Task: estimate the r2SCAN molecular dynamics result for the recoil ejection of HfCl from the surface of rearranged form of bare monoclinic HfO2(001), then modified (O replaced by 2 Cl: 0.9 per nm²) (kick along the outward normal to the group HfCl as a whole, which has 4 Hf-O bonds to the surface and whose Hf lies 1.77 Å below the highest atom, 1.06 nm² cell at 0 K, one trajectory after a recoil of 20.65 eV, the departing fragment being the kicked atoms with any ligands that hung on them, less any that have broken away) (remark: may be off, as the trajectory didn't conserve energy well).
Answer: magnetization inside the outgoing fragment's atomic spheres at 13.51 fs 0.00 μ_B, magnetization inside the outgoing fragment's atomic spheres at 26.5 fs 0.00 μ_B, magnetization inside the outgoing fragment's atomic spheres at 39.99 fs 0.00 μ_B, magnetization inside the outgoing fragment's atomic spheres at 53.78 fs 0.00 μ_B, magnetization inside the outgoing fragment's atomic spheres at 73.38 fs 0.00 μ_B and magnetization inside the outgoing fragment's atomic spheres at 93.4 fs 0.00 μ_B

Q: What does r2SCAN with half a core hole give for an O atom (neighbours Ga at 1.86 Å (which has 4 O), Ga at 1.87 Å (4 O), In at 2.20 Å (6 O)) in amorphous In-Ga-Zn oxide (In:Ga:Zn = 2:3:1) (defect-free, quenched sample 6, 1 eV broadening, energy scale calibrated to ZnO's measured peak) (remark: not checked against measurements; a learned potential made the glass)?
A: The oxygen K-shell absorption cross-section σ at the spectrum's only peak is 1.44 Mb.

Q: What does r2SCAN+rVV10//rev-vdW-DF2 give for the reaction Ti(N(CH3)2)4(g) + 7 AlH3(N(CH3)3)(g) → Al3Ti(s) + 4 AlH2(N(CH3)2)(g) + 7 N(CH3)3(g) + 13/2 H2(g) (remark: this method missed its lab check, putting depositions too far uphill)?
A: The electronic energy change of the reaction, ΔE is 2.77 eV, the Gibbs free energy of reaction at 200 °C and 1 bar partial pressure of each gas is -3.45 eV, the Gibbs free energy of reaction at 300 °C and 1 bar partial pressure of each gas is -4.63 eV and the Gibbs free energy of reaction at 400 °C and 1 bar partial pressure of each gas is -5.82 eV.

Task: estimate the rev-vdW-DF2 result for an ordered monolayer of the phosphonic acid C11H26NO3P (R-PO(OH)2 → RPO3H* + H*, R = 11-aminoundecyl, H* on a surface anion) on bare monoclinic WO3(001) (1.84 molecules per nm², 1 per cell) (remark: this kind of calculation missed its lab check; such changes were mostly too negative; protons moved, so the layer isn't quite the equation's product).
Answer: coating-induced work function change Δφ from the vacuum level shift under flat-band conditions -1.11 eV

Q: What does r2SCAN+rVV10 give for the band of the C-H stretch of CH bonded to two C and Ru (5 modes per cell) at the reacting site before the step O-H* + O-Ru(C5H5)* → (O)2Ru* + CpH (earlier: RuCp2 binds at O-H and loses Cp as CpH) on amorphous SiO2 with 4.1 OH per nm² (1.5 nm² cell) (remark: such values missed their lab check in r2SCAN+rVV10; one small patch, and a learned potential made the glass)?
A: The harmonic vibrational frequency of the band's lowest mode is 3194 cm^-1 and the position of the band's highest-lying mode in the harmonic approximation is 3226 cm^-1.

Q: What does PBEsol give for fluorine grain-boundary diffusion along the CSL Σ5 (210)[001] symmetric tilt boundary in face-centred cubic iridium (remark: the same calculation in r2SCAN missed its lab check)?
A: The sum of migration energy along [001] and any defect formation energy is 1.43 eV, the sum of migration energy along [1-20] and any defect formation energy is 1.52 eV, the minimum activation energy over directions, referenced to bulk diffusion is -1.84 eV and the lowest grain-boundary diffusion activation energy relative to bulk, including the segregation energy is -3.27 eV.

Task: estimate the HSE06 ΔSCF on r2SCAN geometries result for N on As's site next to a vacancy of As in zinc-blende GaAs (F-43m) (charge +3, atom: As with 4 Ga at 2.45 to 2.51 Å, 3.9 Å from the defect) (remark: such values missed their lab check; one k-point can split like atoms by about 0.3 eV).
Answer: E<sub>B</sub>(As 3d) − E<sub>B</sub>(As 3d, perfect crystal) 0.80 eV

Q: What does RPBE//r2SCAN+rVV10 give for the removal of one surface atom as GeO(g) on O/Si<sub>0.5</sub>Ge<sub>0.5</sub>(100)-p(2×2) (buckled dimers) at 13.1 O nm⁻², from the clean surface (periodic surface cell, 1.23 nm² in area) (remark: not checked against measurements; a rebuilt layer, which a real surface needn't reach; an upper bound; one random arrangement of the alloy)?
A: The removal energy of the most easily removed site found, with surface species providing any ligands is 4.06 eV.

Q: What does r2SCAN give for the complex formed by substitutional In on the Ga site and a H interstitial defect in hexagonal GaN (charge +1, atom: N with 1 H at 1.03 Å, 3 Ga at 2.04 to 2.05 Å and 1 In at 2.23 Å, 1.0 Å from the defect)?
A: The ground-state Bader charge of N is -1.60 e and the Δq<sub>Bader</sub>(N) relative to the pristine bulk is 0.01 e.

Q: What does r2SCAN+rVV10 give for the etch step (*N)2(*NH)Si(CH3) + HF(g) → (*N)2(*NH)SiF + CH4(g) (HF replacing CH3) on β-Si3N4(0001) with 6.0 NH2 and 6.0 NH per nm² (1.50 nm² cell) (remark: not checked against measurements)?
A: The ΔE<sub>ads</sub> prior to reaction (< 0 when bound) is -0.80 eV, the ΔE (separated reactants → separated products) is -1.86 eV, the adsorbed product complex energy with respect to the isolated reactants is -2.01 eV and the desorption energy of the gas-phase product is 0.15 eV.

Task: estimate the ωB97M-V//ωB97X-D3(BJ) result for the protonolysis reaction B(CH<sub>3</sub>)<sub>2</sub>(OCH<sub>3</sub>)(g) + CH<sub>3</sub>OH(g) → B(CH<sub>3</sub>)(OCH<sub>3</sub>)<sub>2</sub>(g) + CH<sub>4</sub>(g) (remark: this method missed its lab check on activation energies).
Answer: ΔH‡ (298 K, singlet path, vs. separated reactants) 114.6 kJ/mol

Q: What does r2SCAN give for P on Si's site with added H near the interface of nitrided SiO2 on 4H-SiC(11-20) (site 2.2 Å into 4H-SiC from slab interface 1) (remark: one site in one model; shallow levels aren't counted; its depth differs with its charge)?
A: The stable charge state at the VBM of 4H-SiC is 2 e and the equilibrium charge state at E<sub>F</sub> = E<sub>C</sub> in 4H-SiC is 0.00 e.

Q: What does DD-RSH-CAM give for Rh on Al's site in InAl3P4 (P-43m) (an ordered alloy) (remark: less sure for a partly filled d or f shell)?
A: The (+/0) donor level above the valence band is 0.74 eV, the (+/0) donor level below the conduction band is 1.81 eV, the (0/-) acceptor level above the valence band is 1.35 eV, the (0/-) acceptor level below the conduction band is 1.20 eV, the (-/2-) double acceptor level above the valence band is 2.16 eV and the (-/2-) double acceptor level below the conduction band is 0.39 eV.

Task: estimate the r2SCAN result for IrSi (Pnma) (MnP-type structure, axes b < a < c).
Answer: Bader net atomic charge on Si with 6 Ir and 2 Si nearest neighbours 1.31 e and Bader net atomic charge on Ir with 6 Si and 2 Ir nearest neighbours -1.31 e

Task: estimate the r2SCAN+rVV10 result for the reaction InCH3(g) + H* → InH(CH3)* (insertion in a surface bond) at a surface N atom on H-covered AlN(000-1) (three in four outer atoms covered by H, A = 1.00 nm²).
Answer: d_In–N (newly formed bond, final state) 2.29 angstrom and d_In–H (newly formed bond, final state) 1.75 angstrom

Task: estimate the r2SCAN result for Al on Si's site next to interstitial F in 4H-SiC (P63mc) (on the hexagonal site of Si, net spin 1 μB at charge -1 and 0 μB at charge -2) (remark: one charge is never the lowest (negative U); the pair isn't bound at some charges; such energies were too low in their lab check).
Answer: photon energy of vertical emission on electron capture at charge -1, if radiative 0.84 eV and Franck-Condon photoionization energy for hole release from charge -1 1.77 eV